Within LAK on r2SCAN geometries, a Zn atom (bonded to 5 O; to 6 O without the defect; 3.60 Å from the defect) at an O vacancy holding one H (charge +1; as H on metal; the missing O was bonded to 3 Ga; nearest metals Ga at 1.7 Å, Ga at 2.1 Å, Ga at 3.0 Å, Ga at 3.0 Å and Zn at 3.1 Å) in gallium zinc oxide (amorphous, 2 Ga per 1 Zn) (remark: such values missed their lab check; a learned potential made the glass) is found to have a ⁶⁷Zn NQCC (C_Q) of 18.8 MHz.
Within LAK on r2SCAN geometries, a Zn atom (bonded to 4 O; 2.84 Å from the defect) at an O vacancy holding one H (charge -1; as H on metal; the missing O was bonded to 1 In and 2 Zn; nearest metals Zn at 1.7 Å, Zn at 1.9 Å, In at 2.1 Å, Zn at 3.3 Å and Zn at 3.5 Å) in amorphous In-Zn oxide (In:Zn = 1:1) (remark: such values missed their lab check; a learned potential made the glass; it may ionize in a larger cell; metals trap two of the electrons, and in HSE06 such forms are almost never as stable as charge +1) is found to have a ⁶⁷Zn NQCC (C_Q) of 16.8 MHz.
A Zn atom (neighbours O at 1.99, 2.03, 2.06 and 2.08 Å; H at 1.73 Å; nearest metal In at 2.93 Å; 1.73 Å from the defect) at an O vacancy with one H 2.7 Å away (charge -1; as H on metal; the missing O was bonded to 1 In and 2 Zn; the metals nearest to the vacant site are Zn at 1.2 Å, Zn at 1.8 Å, In at 2.3 Å, Ga at 2.9 Å and Ga at 2.9 Å) in amorphous InGaZnO4 was studied in r2SCAN (remark: such values missed their lab check; a learned potential made the glass; metals trap two of the electrons, and in HSE06 such forms are almost never as stable as charge +1), where its ⁶⁷Zn NQCC (C_Q) equals 19.4 MHz and its asymmetry parameter η of the electric field gradient tensor equals 0.58.
Within r2SCAN, a Zn atom (bonded to 4 O; 3.92 Å from the defect) at an O vacancy with one H 4.0 Å away (charge -1; as H on metal; the missing O was bonded to 1 Ga and 2 Zn; the metals nearest to the vacant site are Zn at 1.4 Å, Zn at 1.7 Å, Ga at 2.1 Å, Ga at 3.1 Å and Zn at 3.2 Å) in gallium zinc oxide (amorphous, 1 Ga per 2 Zn) (remark: such values missed their lab check; a learned potential made the glass; metals trap two of the electrons, and in HSE06 such forms are almost never as stable as charge +1; the sign means little, as η is near 1) is found to have a ⁶⁷Zn NQCC (C_Q) of 19.6 MHz and an asymmetry parameter η of the electric field gradient tensor of 0.98.
Within r2SCAN, a Zn atom (bonded to 4 O at 1.94 to 2.21 Å) in amorphous In-Ga-Zn oxide (In:Ga:Zn = 5:1:3) (defect-free, quenched sample 6) (remark: such values missed their lab check; a learned potential made the glass; the sign means little, as η is near 1) is found to have a ⁶⁷Zn NQCC (C_Q) of 26.2 MHz and an asymmetry parameter η of the electric field gradient tensor of 0.94.
A Zn atom (bonded to 4 O; 3.31 Å from the defect) at an O vacancy holding one H (charge -1; as H on metal; the missing O was bonded to 1 Ga and 3 Zn; nearest metals Ga at 1.8 Å, Zn at 1.9 Å, Zn at 2.5 Å, Zn at 2.9 Å and Zn at 3.3 Å) in amorphous oxide with a metal composition of In:Ga:Zn = 2:1:3 was studied in r2SCAN (remark: such values missed their lab check; a learned potential made the glass; it may ionize in a larger cell; metals trap two of the electrons, and in HSE06 such forms are almost never as stable as charge +1; the sign means little, as η is near 1), where its ⁶⁷Zn NQCC (C_Q) equals 17.3 MHz and its asymmetry parameter η of the electric field gradient tensor equals 0.92.
Within LAK on r2SCAN geometries, a Zn atom (bonded to 4 O; 3.24 Å from the defect) at interstitial H (charge -1; as H on metal; nearest metals Zn at 1.6 Å, Zn at 1.7 Å, Zn at 3.2 Å, Zn at 3.2 Å and Zn at 3.2 Å) in indium zinc oxide (amorphous, 1 In per 2 Zn) (remark: such values missed their lab check; a learned potential made the glass; usually not the lowest form at this charge) is found to have a ⁶⁷Zn NQCC (C_Q) of 30.0 MHz.
Within LAK on r2SCAN geometries, a Zn atom (bonded to 4 O; 3.89 Å from the defect) at an O vacancy holding one H (charge +1; as H on metal; the missing O was bonded to 2 In and 1 Zn; nearest metals In at 2.1 Å, Zn at 2.5 Å, Zn at 2.6 Å, In at 2.7 Å and Zn at 3.2 Å) in amorphous oxide with a metal composition of In:Ga:Zn = 2:1:2 (remark: such values missed their lab check; a learned potential made the glass) is found to have a ⁶⁷Zn NQCC (C_Q) of 28.6 MHz.
A Zn atom (bonded to 4 O at 1.90 to 2.03 Å) (the higher in coupling of 2 such) in indium zinc oxide (amorphous, 1 In per 3 Zn) (quenched, defect-free, sample ID 7) was studied in r2SCAN (remark: such values missed their lab check; a learned potential made the glass; the sign means little, as η is near 1), where its ⁶⁷Zn NQCC (C_Q) equals 16.7 MHz and its asymmetry parameter η of the electric field gradient tensor equals 0.94.
A Zn atom (bonded to 4 O at 1.94 to 2.03 Å) (the highest in coupling of 3 such) in amorphous In-Zn oxide (In:Zn = 1:5) (defect-free, quenched sample 6) was studied in HSE06 on r2SCAN geometries (remark: such values missed their lab check; a learned potential made the glass), where its ⁶⁷Zn NQCC (C_Q) equals 26.5 MHz.
A Zn atom (bonded to 4 O; 3.68 Å from the defect) at an O vacancy (charge +2; the missing O was bonded to 1 Ga and 2 Zn; nearest metals Zn at 1.8 Å, Ga at 2.4 Å, Zn at 2.5 Å, Zn at 2.7 Å and Ga at 2.8 Å) in amorphous oxide with a metal composition of In:Ga:Zn = 1:3:6 was studied in HSE06 on r2SCAN geometries (remark: such values missed their lab check; a learned potential made the glass; includes a lasting rearrangement of the glass), where its ⁶⁷Zn NQCC (C_Q) equals 22.2 MHz.
Within r2SCAN, a Zn atom (bonded to 4 O at 1.93 to 2.01 Å) in gallium zinc oxide (amorphous, 1 Ga per 5 Zn) (quenched, defect-free, sample ID 6) (remark: such values missed their lab check; a learned potential made the glass) is found to have a ⁶⁷Zn NQCC (C_Q) of -13.0 MHz and an asymmetry parameter η of the electric field gradient tensor of 0.55.
A Zn atom (bonded to 4 O; 3.40 Å from the defect) at interstitial H (charge -1; as a hydroxyl; nearest metals Ga at 2.5 Å, Zn at 2.6 Å, Zn at 2.6 Å, Zn at 2.9 Å and Ga at 2.9 Å) in amorphous oxide with a metal composition of In:Ga:Zn = 1:1:4 was studied in HSE06 on r2SCAN geometries (remark: such values missed their lab check; a learned potential made the glass; it may ionize in a larger cell; metals trap two of the electrons, and in HSE06 such forms are almost never as stable as charge +1), where its ⁶⁷Zn NQCC (C_Q) equals -14.0 MHz.
A Zn atom (bonded to 4 O; 2.90 Å from the defect) at interstitial H (charge -1; as H on metal; nearest metals Zn at 1.7 Å, Ga at 1.8 Å, Zn at 2.6 Å, Ga at 2.7 Å and Zn at 2.7 Å) in gallium zinc oxide (amorphous, 1 Ga per 1 Zn) was studied in r2SCAN (remark: such values missed their lab check; a learned potential made the glass; usually not the lowest form at this charge), where its ⁶⁷Zn NQCC (C_Q) equals 26.3 MHz and its asymmetry parameter η of the electric field gradient tensor equals 0.64.
A Zn atom (bonded to 4 O; 2.90 Å from the defect) (the higher in coupling of 2 such) at interstitial H (charge -1; as H on metal; nearest metals Zn at 1.7 Å, Zn at 1.8 Å, Zn at 2.9 Å, Zn at 2.9 Å and In at 3.1 Å) in amorphous oxide with a metal composition of In:Ga:Zn = 5:1:6 was studied in LAK on r2SCAN geometries (remark: such values missed their lab check; a learned potential made the glass; usually not the lowest form at this charge), where its ⁶⁷Zn NQCC (C_Q) equals 21.2 MHz.
Within r2SCAN, a Zn atom (bonded to 4 O; 2.77 Å from the defect) at an O vacancy with one H 3.9 Å away (charge -1; as H on metal; the missing O was bonded to 1 Ga and 3 Zn; the metals nearest to the vacant site are Ga at 1.6 Å, Zn at 1.6 Å, Ga at 2.0 Å, Ga at 3.2 Å and Ga at 3.3 Å) in amorphous oxide with a metal composition of In:Ga:Zn = 1:3:2 (remark: such values missed their lab check; a learned potential made the glass; it may ionize in a larger cell; metals trap two of the electrons, and in HSE06 such forms are almost never as stable as charge +1) is found to have a ⁶⁷Zn NQCC (C_Q) of -21.7 MHz and an asymmetry parameter η of the electric field gradient tensor of 0.23.
Within HSE06 on r2SCAN geometries, a Zn atom (bonded to 4 O at 1.87 to 1.98 Å) in amorphous oxide with a metal composition of In:Ga:Zn = 3:1:1 (quenched, defect-free, sample ID 8) (remark: such values missed their lab check; a learned potential made the glass) is found to have a ⁶⁷Zn NQCC (C_Q) of -15.3 MHz.
A Zn atom (bonded to 4 O; 2.42 Å from the defect) at an O vacancy holding two H (charge 0; as two H on metals; the missing O was bonded to 2 Ga and 1 Zn; nearest metals Ga at 1.8 Å, Ga at 2.4 Å, Zn at 2.6 Å, Ga at 3.0 Å and Ga at 3.6 Å) in amorphous oxide with a metal composition of In:Ga:Zn = 1:4:1 was studied in HSE06 on r2SCAN geometries (remark: such values missed their lab check; a learned potential made the glass; includes a lasting rearrangement of the glass), where its ⁶⁷Zn NQCC (C_Q) equals 29.2 MHz.